First-principles data

N2_i molecule in a-In-Ga-Zn-O at an In:Ga:Zn atomic ratio of 10:1:1, at a site beside a void where it rests at charge 0 as an N2 molecule, with N bonded to Zn at 2.47 Å, and N bonded to In at 2.63 Å, Fermi level at the conduction band minimum, against N2 gas by DD-PBE0 (remark: a learned potential made the glass; not checked against measurements; without dispersion; one site in one model) => formation energy at charge 0 1.19 eV
CH2CHC adsorbed on Si-terminated hexagonal MoSi2(10-11) by RPBE//rev-vdW-DF2 (remark: the same calculation in rev-vdW-DF2 missed its lab check) => E_form using CH4 gas and H2 gas as references 4.08 eV
adsorbed CH3N on Mo(110) by RPBE//rev-vdW-DF2 (remark: the same calculation in rev-vdW-DF2 missed its lab check) => ΔE_form with CH4, NH3 and H2 gases as the energy reference 0.11 eV
Hf(HI)(NH)(ads) on HfN(100) with Hf/N termination by r2SCAN+rVV10//rev-vdW-DF2 (remark: the same calculation in rev-vdW-DF2 missed its lab check; the program warned about an electronic state; some starts fell apart, so it may be short-lived) => E_f (vs. Hf(s), HI(g), NH3(g), H2(g)) -1.38 eV
AlH2 on Al-terminated θ-CuAl2(001) by rev-vdW-DF2 (remark: this method missed its lab check) => reaction energy for formation from Al(s) and H2(g) -0.33 eV
Nb(CH3)2Cl2/NbSi2(10-12) (Si-terminated) by r2SCAN+rVV10//rev-vdW-DF2 (remark: the same calculation in rev-vdW-DF2 missed its lab check; the surface itself rearranges; some starts fell apart, so it may be short-lived) => E_f (vs. Nb(s), CH4(g), HCl(g), H2(g)) -2.08 eV
O_i in amorphous InGaZnO4 generated with a cooling rate of 3 K/ps, at a site where it rests at charge 0 as a peroxide ion, with O bonded to Ga at 1.89 Å, Zn at 2.01 Å, Ga at 2.27 Å, and O bonded to Ga at 1.96 Å, Zn at 2.26 Å, Fermi level at the conduction band minimum, against ½O2 by DD-PBE0 (remark: a learned potential made the glass; not checked against measurements, and a related check on crystals missed; a single hole may be bound too weakly; one site in one model) => formation energy at charge -1 -0.23 eV
cyclo[C(CHC)CHCHCHCH] adsorbed on Ru(0001) precovered with 3.9 O per nm², 1.02 nm² cell by RPBE//rev-vdW-DF2 (remark: the same calculation in rev-vdW-DF2 missed its lab check on clean surfaces; the layer rearranges into a higher form than its reference, and a lower one may exist) => E_form using CH4 gas and H2 gas as references 9.02 eV, change in adsorption energy relative to the clean surface (positive = weaker binding) 0.79 eV
Ti(cyclo[CCHCHCHCH])(CH3)2Cp adsorbed on Si-terminated C54-TiSi2(111) by rev-vdW-DF2 (remark: this method missed its lab check) => formation energy, ΔE_form, using solid Ti, CH4 gas and H2 gas as references 10.78 eV
adsorbed Ir(CH2CHCH) on Ir(111) by optB88-vdW//rev-vdW-DF2 (remark: the same calculation in rev-vdW-DF2 missed its lab check) => formation energy, ΔE_form, using solid Ir, CH4 gas and H2 gas as references 3.60 eV
Al(CH3CH(CH2)CH3)Cp adsorbed on Al/Ir-terminated IrAl(110) by rev-vdW-DF2 (remark: this method missed its lab check) => formation energy, ΔE_form, using solid Al, CH4 gas and H2 gas as references 5.12 eV
a vacancy of W in amorphous W50Si20N30, mean over sites by DFT-r2SCAN (remark: not checked against measurements; a learned potential made the glass; sites were chosen for an easy hop of the host's atom) => vacancy formation energy with μ_W = E_bulk(W) 1.31 eV
adsorbed CH3O on Rh(211) by r2SCAN+rVV10//rev-vdW-DF2 (remark: the same calculation in rev-vdW-DF2 missed its lab check; the slab's lower magnetic state isn't used) => ΔE_form with CH4, H2O and H2 gases as the energy reference 0.38 eV
an O vacancy near the interface of HfO2 on Si(001), 1.0 Å into the amorphous HfO2 from interface 2, the lower (001) face of Si against HfO2, at a site bonded to 1 Hf + 1 Si, Fermi level at the VBM of Si, against O2 molecules by HISS (remark: one site in one model; a lower structure may be missing; not checked against measurements) => formation energy of the defect with charge q = +2 5.13 eV
amorphous In2O3 with one O atom replaced by F, at an O site originally bonded to In at 2.05 Å, In at 2.11 Å, In at 2.20 Å, In at 2.23 Å, Fermi level at the conduction band minimum, against ½F2 and ½O2 by DD-PBE0 (remark: a learned potential made the glass; not checked against measurements; one site in one model; the ion has left its site, so it's more like an interstitial near a neutral vacancy) => formation energy at charge -1 0.56 eV
atomic H adsorbed on Al/Ni-terminated NiAl(110) precovered with 5.3 CH3 per nm², 0.94 nm² cell by optB88-vdW//rev-vdW-DF2 (remark: the same calculation in rev-vdW-DF2 missed its lab check on clean surfaces) => H2(g)-referenced formation energy -0.27 eV, change in adsorption energy relative to the clean surface (positive = weaker binding) -0.02 eV
N on O's site in amorphous In-Ga oxide (In:Ga = 1:1), at an O site originally bonded to Ga at 1.82 Å, In at 2.03 Å, Ga at 2.11 Å, Fermi level at the conduction band minimum, against ½N2 and ½O2 by DFT-HSE06 (remark: a learned potential made the glass; not checked against measurements, and a related check on crystals missed; one site in one model; includes a lasting rearrangement of the glass) => formation energy at charge -1 3.62 eV
TaNI on N-terminated ε-TaN(10-11) by r2SCAN+rVV10//rev-vdW-DF2 (remark: the same calculation in rev-vdW-DF2 missed its lab check) => E_f (vs. Ta(s), HI(g), NH3(g), H2(g)) -3.16 eV
SiHI2 on Cp-covered NiSi(111) (mixed Ni/Si termination, initially 1.9 Cp ligands per nm²), 1.54 nm² cell by rev-vdW-DF2 (remark: this method missed its lab check on clean surfaces) => ΔE_form with HI, SiH4 and H2 gases as the energy reference -2.91 eV
interstitial O in amorphous In-Ga-Zn oxide (In:Ga:Zn = 2:1:1), at a site where it rests at charge 0 as a peroxide ion, with O bonded to Ga at 2.01 Å, In at 2.18 Å, and O bonded to In at 2.20 Å, In at 2.21 Å, In at 2.60 Å, Fermi level at the conduction band minimum, against ½O2 by HISS (remark: a learned potential made the glass; not checked against measurements, and a related check on crystals missed; a single hole may be bound too weakly; one site in one model) => formation energy at charge -1 0.04 eV
COOH(ads) on RhAl(110) with Al/Rh termination by r2SCAN+rVV10//rev-vdW-DF2 (remark: the same calculation in rev-vdW-DF2 missed its lab check) => ΔE_form with H2O, CH4 and H2 gases as the energy reference 1.19 eV
adsorbed CH3CH(CH2)NC(CH3)O on Co(0001) by r2SCAN+rVV10//rev-vdW-DF2 (remark: the same calculation in rev-vdW-DF2 missed its lab check) => formation energy referenced to gas-phase CH4, NH3, H2O and H2 4.21 eV
Ru(Me-amd)2(CO) adsorbed on Ru/Si-terminated CsCl-type RuSi(110), Me-amd: N,N'-dimethylacetamidinate by r2SCAN+rVV10//rev-vdW-DF2 (remark: the same calculation in rev-vdW-DF2 missed its lab check) => reaction energy of formation from solid ruthenium and the gases CH4, NH3, H2O and H2 9.52 eV
a-In-Ga-Zn-O (In:Ga:Zn = 5:1:3) containing an F_i defect, mean over sites, Fermi level at the conduction band minimum, against ½F2 by HISS (remark: a learned potential made the glass; not checked against measurements) => formation energy at charge -1 -3.49 eV